[RPBE//rev-vdW-DF2] CNC(CH3)NC* + O* -> CNC(CH2)NC* + OH* on Rh (111): activation barrier from the separately adsorbed reactants = 1.88 eV